{"formula": "NiAs-type ScTe", "sg": "P63/mmc", "case": "+3% uniaxial strain along [11-20]", "xc": "DFT (LDA)", "volume [Å³/atom]": 24}
{"formula": "rhombohedral Bi1 Ga4 P1 Sb2", "sg": "R3m", "xc": "DFT-PBEsol", "volume [Å³/atom]": 27}
{"formula": "tetragonal Ag1 Ba1 O2", "sg": "P4/mmm", "xc": "MACE-MPA-0 (machine-learned potential)", "volume [Å³/atom]": 18}
{"formula": "tetragonal Au1 Ni2", "sg": "I4/mmm", "xc": "DFT-r2SCAN", "volume [Å³/atom]": 13}